## EtNH2 adsorbed on α-cristobalite SiO2(101) with 2.4 OSiMe3 and 2.4 OH per nm², not dissociated, surface concentration 0.61E14 cm-2
r2SCAN+rVV10 results
remark: not checked against measurements; distant slab atoms move, so it may depend on the cell's size; one of several forms of this termination
energy of adsorption, negative when adsorption is favorable: -0.89 eV

## L21 Ni2ScAl, r²SCAN geometry
LAK results
mean Fermi velocity v_F: 5.14 ×10⁵ m/s

## cubic W in Im-3m, crystal surface cut parallel to the (9 9 -2) plane, vicinal to (110), no surface reconstruction
PBEsol results
remark: not checked against measurements
electron work function: 4.69 eV

## dication [Mo(NO3)(H2O)5]²⁺ in water, octahedral, quartet, ligand bound by 1 O; ligand, in any protonation state: nitrate
B3LYP-D4/C-PCM with no outer waters results
largest harmonic wavenumber: 3785 cm⁻¹

## (110)-oriented silicon with hydrogen surface termination outside the reaction site, band of the wag of SiH2 bonded to Cl and Ge (one mode per cell) at the reacting site after the step SiH2Cl2(g) → SiH2Cl* + Cl* (at two bonded surface atoms (bare Ge and bare Ge)), cell area 1.3 nm²
PBEsol results
remark: not checked against measurements; the product may have lower forms
IR intensity per cell with the field normal to the surface: 85 km/mol

## aqueous-phase Si–H hydrolysis by H2O in the SiH(SiH3)2-H cluster model of Si, 1 further explicit water, in pure water, direct path with no adduct
ωB97M-V/SMD//B3LYP-D4 results
remark: this method missed its lab check
largest free energy barrier at 25 °C measured from the reactants or any preceding minimum: 164.4 kJ mol⁻¹
base-10 logarithm of the per-bond Eyring rate (s⁻¹) in neat water at 25 °C: -16.0

## low-density a-InGaZnO4 (ρ = 5.24 g/cm³), Zn atom (bonded to 3 O; 3.14 Å from the defect) at an O vacancy (charge +2; the missing O was bonded to 2 Ga and 1 Zn; nearest metals Zn at 2.8 Å, Ga at 3.0 Å, Ga at 3.1 Å, Ga at 3.1 Å and Zn at 3.1 Å)
HSE06 on r2SCAN geometries results
remark: such values missed their lab check; a learned potential made the glass; includes a lasting rearrangement of the glass
nuclear quadrupole coupling constant C_Q of ⁶⁷Zn: 45.8 MHz

## wurtzite AlN:In with 8.33% cation substitution and In columns running along the c axis, fully relaxed Al44In4N48 supercell
PBEsol results
basal-plane static dielectric constant at fixed strain: 8.60
static dielectric constant along c at fixed strain: 10.12